Task: estimate the PBEsol result for tetragonal NiCoFe$_2$ (P4/mmm).
Answer: B$_0$ 180 GPa

Task: estimate the PBE result for rhombohedral InAl$_3$AsSb$_3$ (R3m) (remark: doubtful: it includes the strain energy of another functional's geometry).
Answer: formation energy per atom -0.19 eV atom⁻¹

Q: What does PBE+D3(BJ) give for the (110) surface plane of pyrite-type zinc diselenide (8.8-Å-thick slab)?
A: The calculated min. direct gap is 0.978 eV.

Task: estimate the r²SCAN result for a neutral Cu vacancy in orthorhombic AlCuRuNb (Pmmm) (32-atom simulation cell, with respect to the elemental phases).
Answer: E$_{form}$ 0.87 eV

Q: What does r²SCAN give for the (10$\bar{1}$0) surface plane of trigonal AlGa$_5$N$_6$ (P31m) (4.8-Å-thick slab)?
A: The EA is 4.11 eV.

Task: estimate the PBE result for the (100) surface plane of orthorhombic Ni$_5$Pt (Cmmm) (5.4-Å-thick slab).
Answer: DOS within ~0.2 eV of E$_F$ 1.674 states/eV per atom, spin polarization near the Fermi level -67.27 % and max. atomic spin moment m$_s$ 0.802 Bohr magnetons

Q: What does r²SCAN give for the (100) surface of YSc2In3N6 (C2/m) (7.0 Å film)?
A: The valence band maximum below the vacuum level is 4.34 eV.

Q: What does LDA give for a Cl atom occupying a Te lattice site (next to 3 Ge and 3 Sb) in trigonal ScGe$_2$SbTe$_5$ (P3m1) (site fraction 1/20)?
A: The calculated energy separation between the highest filled and lowest empty states is 0.000 eV.

Q: What does HSE06@PBE give for the (11-20) surface of GaAlAs2 (P3m1) (4.0 Å film)?
A: The EA is 3.44 eV.

Q: What does rSCAN give for black arsenic?
A: The DOS within ~0.4 eV of E$_F$ is 0.084 states/eV per atom.

Q: What does PBE give for a 2D sheet of BiSbIBr$_5$ (remark: doubtful)?
A: The EA is 4.33 eV.

Task: estimate the SevenNet-l3i5+D3(BJ) (machine-learned potential) result for In2GaAlSb4 (Cm).
Answer: B$_0$ 44 GPa

Q: What does PBE give for neutral N in an interstitial position in alpha-manganese(II) telluride (P6$_3$/mmc) (36 atoms/cell)?
A: The largest host-atom relaxation distance is 0.835 Å.

Q: What does PET-OMat-S (machine-learned potential) give for monoclinic Mo$_5$Ti (P2/m)?
A: The V/N is 15.8 Å3/atom.

Task: estimate the SevenNet-0 (machine-learned potential) result for the (001) surface plane of monoclinic TiSiGe (P2/c) (12.0-Å-thick slab).
Answer: surface energy per unit area 0.95 J/m2

Task: estimate the r²SCAN result for the (010) surface plane of orthorhombic NbHfC$_2$ (Pmmn) (9.1-Å-thick slab).
Answer: DOS within ~0.2 eV of E$_F$ 0.216 states/eV per atom